DFT results

ZrB2 (P6/mmm, no. 191), interstitial fluorine (F_i) diffusion, rate-limiting transition state for 3D diffusion, F adjacent to 2 B by r²SCAN → shortest F-B distance 1.49 Å, distance of F from the nearest ideal B site 0.99 Å, length of F's hop 1.34 Å